Calculated properties

Q: What does r2SCAN+rVV10 give for W6AlSiC4 (space group P-6m2)?
A: The electronic density of states near the Fermi level (within about 0.4 eV) is 0.582 states/eV per atom.